DFT results

PET-OMat-S (machine-learned potential) gives Al$_4$InAsSb$_2$P$_2$ [Imm2] an energy of formation of -0.3 eV per atom.

PBEsol predicts that CoLaSi$_3$ [I4mm] has an energy of formation of -0.8 eV per atom.

SG4 gives Pb$_2$CN$_2$Br$_2$ [C2/m] an energy of formation of -0.4 eV per atom.

LDA gives Al$_2$Nb$_2$Ti$_3$C$_3$ [R3m] (remark: doubtful: it includes the strain energy of another functional's geometry) an energy of formation of -0.7 eV per atom.